r²SCAN+rVV10 run on a shorted capacitor of wurtzite Ga0.67Sc0.33N (0001) between W(110) electrodes, 8 cation planes thick, ordered alloy with zigzag chains of the rarer cation, bcc W strained to fit the film, single domain, at the interface that the polarization points away from (remark: not checked against measurements; an interface reacted) finished: areal density of N(film)–W(electrode) contacts = 23.5 per nm², smallest interatomic separation between film-side N and electrode-side W = 1.95 angstrom, average N(film)–W(electrode) contact distance = 2.20 angstrom, areal density of Ga(film)–W(electrode) contacts = 18.8 per nm², smallest interatomic separation between film-side Ga and electrode-side W = 2.65 angstrom, average Ga(film)–W(electrode) contact distance = 2.97 angstrom